Computed values

Q: What does r2SCAN give for Ba<sub>6</sub>Au<sub>5</sub>Sb [No. 71]?
A: The interband imaginary permittivity ε″ at 3 eV is 4.0 and the interband imaginary permittivity ε″ at 5 eV is 5.1.

Task: estimate the r2SCAN result for K<sub>4</sub>NaU<sub>3</sub>O<sub>12</sub> [No. 229].
Answer: interband imaginary permittivity ε″ at 3 eV 1.7 and interband imaginary permittivity ε″ at 5 eV 2.0

Q: What does r2SCAN give for Ca<sub>2</sub>Ir<sub>2</sub>Ge [No. 15]?
A: The interband imaginary permittivity ε″ at 3 eV is 12 and the interband imaginary permittivity ε″ at 5 eV is 6.6.

Task: estimate the r2SCAN result for La<sub>3</sub>MgAl<sub>8</sub> [No. 160].
Answer: interband imaginary permittivity ε″ at 0.5 eV 127, interband imaginary permittivity ε″ at 0.75 eV 72, interband imaginary permittivity ε″ at 1 eV 55, interband imaginary permittivity ε″ at 1.25 eV 38, interband imaginary permittivity ε″ at 1.5 eV 38 and interband imaginary permittivity ε″ at 2 eV 31

Task: estimate the r2SCAN result for La3Ni2Zn4 [C2/m].
Answer: interband imaginary permittivity ε″ at 3 eV 8.2 and interband imaginary permittivity ε″ at 5 eV 5.2

Task: estimate the r2SCAN result for La<sub>3</sub>Al<sub>4</sub>Si<sub>4</sub> [No. 71].
Answer: interband imaginary permittivity ε″ at 0.5 eV 104, interband imaginary permittivity ε″ at 0.75 eV 54, interband imaginary permittivity ε″ at 1 eV 42, interband imaginary permittivity ε″ at 1.25 eV 38, interband imaginary permittivity ε″ at 1.5 eV 25 and interband imaginary permittivity ε″ at 2 eV 15

Task: estimate the r2SCAN result for ScRhPtAl [F-43m].
Answer: interband imaginary permittivity ε″ at 3 eV 10 and interband imaginary permittivity ε″ at 5 eV 14

Task: estimate the r2SCAN+rVV10 result for AgNb<sub>2</sub>Te<sub>4</sub> [No. 6].
Answer: interband imaginary permittivity ε″ at 3 eV 12 and interband imaginary permittivity ε″ at 5 eV 11